| Crystal | Case | Functional | Remark | Voronoi spin population of the atom [electrons] |
|---|---|---|---|---|
| c-Si | Rh_i, charge 0, spin 1/2, about C2v symmetry, nucleus: Si with 4 Si at 2.36 to 2.39 Å and 1 Rh at 2.73 Å, 2.73 Å from the atom with the most spin, mean of 4 alike | r2SCAN on HSE06 geometries | sensitive to the k-mesh | 0.017 |